Simulation summary

Q: What does r²SCAN give for half-Heusler TiIrSb (space group F-43m)?
A: The isochoric specific heat at 298 K is 0.193 J/(g K).

Q: What does r²SCAN give for Na2GeTeO6 (space group P-31c)?
A: The isochoric specific heat at 298 K is 0.538 J/(g K).

Q: What does r²SCAN give for SD-Li2PO2N?
A: The isochoric specific heat at 298 K is 1.02 J/(g K).

Q: What does r²SCAN give for Na3FeS3 (space group P21/c)?
A: The isochoric specific heat at 298 K is 0.731 J/(g K).